Computed values

an adlayer of atomic C on Si/Ti-terminated C54-TiSi2(131) (axes a < b < c), 1.11 nm² cell | rev-vdW-DF2 (remark: the surface itself rearranges; lies above a mixture of thinner and denser layers in rev-vdW-DF2; may be far too high, as forms that rebuild the surface were set aside) | work function Φ at 9.0 nm⁻² 4.86 eV | layer-averaged Bader charge of the adsorbates at a surface density of 9.0 nm⁻² -2.28 e
cubic rhodium aluminide [Pm3̄m, No. 221], free-standing 0.63 nm thick (110) film, 3 atomic layers, with 8 H atoms/nm² adsorbed in an ordered layer on the top face | PBEsol on rescaled r2SCAN geometries (remark: this method missed its lab check on elements' work functions) | average work function of the top and bottom surfaces 4.91 eV
Au(100) substrate with a pseudomorphic Rh coating, 3 monolayers | r2SCAN+rVV10 | work function (WF) 4.92 eV | shortest adlayer–Au(substrate) interatomic distance, first adlayer 2.81 Å | QTAIM (Bader) charge per atom of the first layer 0.06 e | abs(μ_spin) per atom (Hirshfeld, top layer) 0.60 μB | εd − EF (top layer) -1.53 eV
cubic titanium nitride [Fm3̄m, No. 225], free-standing 1.48 nm thick (100) film, 7 atomic layers | r2SCAN meta-GGA (remark: this method missed its lab check on elements' work functions) | WF 2.72 eV
cubic cobalt disilicide [Fm3̄m, No. 225], free-standing 0.31 nm thick (111) film, 3 atomic layers, both faces Si-terminated and cut 0.77 Å above the next Co layer | RPBE on rescaled r2SCAN geometries (remark: this method missed its lab check on elements' work functions) | WF 4.77 eV
Rh(100) substrate with a pseudomorphic V coating, 3 monolayers | r2SCAN+rVV10 | work function (WF) 3.83 eV | shortest adlayer–Rh(substrate) interatomic distance, first adlayer 2.56 Å | abs(μ_spin) per atom (Hirshfeld, top layer) 1.78 μB | εd − EF (top layer) 0.51 eV
cubic rhodium [Fm3̄m, No. 225], free-standing 0.38 nm thick (100) film, 2 atomic layers | PBEsol on rescaled r2SCAN geometries (remark: this method missed its lab check on elements' work functions) | WF 5.30 eV
initially bare Ag(100), after adsorbing 0.8 Br per nm², 1.33 nm² cell | rev-vdW-DF2//r2SCAN+rVV10 (remark: r2SCAN+rVV10 missed its lab check on level shifts) | φ 4.74 eV | work function shift with respect to the unmodified surface 0.21 eV